crystal	case	functional	remark	⁶⁹Ga isotropic hyperfine coupling [MHz]	dipolar hyperfine coupling T(⁶⁹Ga) (A∥ = A_iso + 2T) [MHz]
wurtzite GaN	substitutional As on the Ga site (As_Ga), charge +1, spin 1/2, about C3v symmetry, nucleus: Ga with 4 N at 1.93 to 1.94 Å, 1.93 Å from the atom with the most spin, mean of 3 alike	HSE06	this charge is never the stable one; the isotropic part lacks core polarization	-35.4	1.68